Computed values

According to one-shot HSE06 on r2SCAN+rVV10 orbitals and geometries, a freestanding (111)-oriented monoclinic HfO<sub>2</sub> (P21/c) thin film with a thickness of 5 cation layers (NH<sub>3</sub> uptake: 3 per 49 Å² per face) (remark: not checked against measurements) has a surface energy γ (mean of both faces, relative to the crystal and free NH3 at 0 K) of 0.5 J/m2, an energy measured from the monoclinic (P21/c) bulk and a reservoir of free NH<sub>3</sub> at 0 K of 149.9 meV per cation and an energy of adsorption on the initially bare film, per NH<sub>3</sub> (negative when energetically favoured) of -0.866 eV. At the r2SCAN ΔSCF on r2SCAN+rVV10 geometries level, a Si atom (in C6H15O3Si; bonded to 3 O, and to O of the surface) of the adsorbed product of the step O-H* + Si(OEt)4 → O-Si(OEt)3* + EtOH on a-InGaZnO<sub>4</sub> with OH coverage of 6.9 nm⁻² (coverage = 0.86/nm2) (remark: not checked against measurements; one small patch, and a learned potential made the glass; the surface is metastable, as it has a lower form; the product may have lower forms) shows a core-level Si 2p3/2 binding-energy shift (relative to Si bonded to 4 O in gaseous Si(OEt)4) of -0.67 eV, an initial-state part of the Si 2p3/2 shift (relative to Si bonded to 4 O in gaseous Si(OEt)4) of 0.23 eV and a final-state (screening) part of the Si 2p3/2 shift (relative to Si bonded to 4 O in gaseous Si(OEt)4) of -0.90 eV. According to a collision-limit estimate on r2SCAN-D4//PBE0-D3(BJ), the gas-phase reaction WI3 → WI2 + I (remark: not checked against measurements) has a log10 of an upper bound on the high-pressure rate constant in s⁻¹ at 200 °C of -15.6, a log10 of an upper bound on the high-pressure rate constant in s⁻¹ at 300 °C of -9.9 and a log10 of an upper bound on the high-pressure rate constant in s⁻¹ at 400 °C of -5.9. At the HSE06 (relaxed in HSE06) + transition-state theory with r2SCAN prefactors level, H at an interstitial site in amorphous In-Ga oxide (In:Ga = 2:1 at. ratio) (mean across sites) (remark: a learned potential made the glass; not checked against measurements; only 10 of 32 sites gave a value; in r2SCAN it would probably ionise first at some sites; a larger cell would probably lower r2SCAN's barrier at most sites) shows a base-10 logarithm of the transition-state-theory rate (per second) for metal-bound H to hydroxyl conversion over the lowest barrier, q = -1, 100 °C of -2.4, a base-10 logarithm of the transition-state-theory rate (per second) for metal-bound H to hydroxyl conversion over the lowest barrier, q = -1, 250 °C of 2.1 and a base-10 logarithm of the transition-state-theory rate (per second) for metal-bound H to hydroxyl conversion over the lowest barrier, q = -1, 400 °C of 4.7. At the r2SCAN+rVV10 level, the reaction Si-CH3 + H2S → Si-SH + CH4 of one molecule with one Si-CH3 bond in organosilicate glass (SiCOH) with two methyl groups to three Si (modelled as Si27C18O45H54) (at one 1.83 Å bond picked as typical, with the attacked Si bonded to 3 O and 1 C, and the leaving C to 3 H and 1 Si at angles of 109°, 110° and 113° to the bond) (remark: the glass is a bond-switching model; other bonds change too) shows a zero-point energy (ZPE) contribution to the transition state energy, referenced to the isolated molecule and the empty glass of 0.01 eV. At the r2SCAN ΔSCF on r2SCAN+rVV10 geometries level, a Cl atom (in C2H6AlCl; bonded to Al, and to Ti of the surface) of reacted AlMe2Cl (inserted into a surface bond) on bare C54-TiSi2(001) (coverage 0.64 per nm²) (remark: not checked against measurements; the thin slab distorts; the surface is metastable, as it has a lower form; other products may be lower) shows a core-level Cl 2p3/2 binding-energy shift (relative to Cl bonded to Al in gaseous AlMe2Cl, after adding the adsorbate-free surface's work function) of -2.42 eV, an initial-state part of the Cl 2p3/2 shift (relative to Cl bonded to Al in gaseous AlMe2Cl, after adding the adsorbate-free surface's work function) of 0.31 eV and a final-state (screening) part of the Cl 2p3/2 shift (relative to Cl bonded to Al in gaseous AlMe2Cl, after adding the adsorbate-free surface's work function) of -2.73 eV. According to ωB97X-D3(BJ), the gas-phase reaction Mo(MeCp)(CO)(NO) + B(OH)(OSiH3)2 → MoH(OB(OSiH3)2)(MeCp)(CO)(NO) (second reactant: a molecular model of boron's hydroxyl; surface modeled: silica) has a molar reaction entropy Δ<sub>r</sub>S at T = 298 K and p = 1 bar of -202.0 J/(mol K) and a ΔZPE_rxn of -3.0 kJ mol⁻¹. At the PBEsol level, wurtzite Al<sub>0.67</sub>Sc<sub>0.33</sub>N doped with 16.7% Ga on the cation sites ((0001) thin film under +2% biaxial strain, one quasirandom Al<sub>24</sub>Sc<sub>16</sub>Ga<sub>8</sub>N<sub>48</sub> supercell, monodomain state) (remark: not checked against measurements) shows a piezoelectric stress constant e33 of 3.27 C/m2, a piezoelectric stress constant e31 of -0.69 C/m2, a piezoelectric stress constant e15 of -0.14 C/m2 and an e31,f of -3.36 C/m2. According to r2SCAN+rVV10, wurtzite GaN doped with 41.7% Sc on the cation sites (ε = -3% (biaxial), (0001) film, Ga<sub>28</sub>Sc<sub>20</sub>N<sub>48</sub> SQS supercell, collective wurtzite-to-wurtzite inversion via the layered-hexagonal geometry) (remark: this method missed its lab check; real films switch at far lower fields) has an E<sub>c</sub> (intrinsic, max. path slope, forward) of 35.6 MV/cm and an intrinsic coercive field from max. dE/dP along the path, backward switching of 34.6 MV/cm. According to LAK on r2SCAN geometries, an O atom (bonded to 2 Ga and 1 Zn; 2.77 Å from the defect) at an O vacancy holding two H (charge +2; as one H on metal and a hydroxyl; the missing O was bonded to 2 Ga and 2 Zn; nearest metals Ga at 1.8 Å, Zn at 2.2 Å, Ga at 2.3 Å, Zn at 2.5 Å and Ga at 3.2 Å) in a-GaZnO (Ga:Zn = 5:1) (remark: such values missed their lab check; a learned potential made the glass) has an electric quadrupole coupling constant C_Q of the O-17 nucleus of 5.33 MHz. At the rev-vdW-DF2 level, atomic Si adsorbed on Co/Si-terminated CoSi(100) precovered with 7.7 O per nm² (periodic surface cell of 1.17 square nanometres) (remark: the layer rearranges into a lower form than its reference; the layer has a lower arrangement that the search missed) shows a shortest Si–Co bond length between adsorbate and surface of 2.35 Å and a shortest bond between an Si atom of the adsorbate and an Si atom of the surface of 2.36 Å. According to r2SCAN-D4//ωB97X-D3(BJ), the gas-phase dissociative ionization e⁻ + InMe2(OH) → InMe(OH)⁺ + CH3 + 2 e⁻ (remark: not checked against measurements) has a reaction threshold energy from thermochemistry at 0 K of 9.09 eV.